DFT results

Compound	Symmetry	Functional	Remark	Formation enthalpy [eV/atom]
monoclinic ordered PbS₀.₇₅Se₀.₂₅	P2₁/m	BLYP	doubtful: it includes the strain energy of another functional's geometry	-0.59
triclinic ZnAlGaSeTe₃	P1	PET-OMat-S (machine-learned potential)	-	-0.50
tetragonal Mg₄In₂N	I4₁/amd	HSE06	doubtful: it includes the strain energy of another functional's geometry	-0.33
cubic Fe₂Ir₂O₇	Fd3̄m	r2SCAN	not the ground state	-1.06
RbMnP	P4/nmm	PBEsol	-	-0.43
monoclinic ordered Ta₁.₅Nb₁.₅S₄	Pm	LAK	doubtful: it includes the strain energy of another functional's geometry	-1.16
orthorhombic ErMnO₃	Pnma	mBEEF	doubtful: it includes the strain energy of another functional's geometry	-3.01
orthorhombic Ti₃MoC₃	Cmcm	HSE06	doubtful: it includes the strain energy of another functional's geometry	-0.80
tetragonal Mg₂ScZn	I4/mmm	SOGGA	doubtful: it includes the strain energy of another functional's geometry	-0.17
monoclinic ordered CuAl₀.₇₅Ga₀.₂₅Te₂	C2	r2SCAN	-	-0.41
orthorhombic Al₄NPAs₂	Pmm2	GAM	-	0.15
Zr2In	C2/m	r²SCAN+rVV10	-	-0.32